Computed values

1. γ′-Fe4C (Pm-3m), +1.6% uniaxial strain along [110]: PET-OMat-S (machine-learned potential) volume 11 Å³/atom